At the HSE06 on r2SCAN geometries level, an In atom (with a share of the trapped electrons; neighbours O at 2.10, 2.18, 2.34 and 2.35 Å; nearest metal In at 3.03 Å; 3.65 Å from the defect) at interstitial H (charge -1; as a hydroxyl; nearest metals Ga at 2.4 Å, In at 2.8 Å, In at 2.8 Å, Ga at 2.9 Å and Zn at 2.9 Å) in InGaZnO$_{4}$ (amorphous, low density, 5.53 g/cm³) (remark: such values missed their lab check, which had only other elements; a learned potential made the glass; it may ionize in a larger cell; metals trap two of the electrons, and in HSE06 such forms are almost never as stable as charge +1; includes a lasting rearrangement of the glass) shows a ¹¹⁵In quadrupolar coupling constant C_Q of -377 MHz and a quadrupolar asymmetry parameter η$_{Q}$ of 0.13.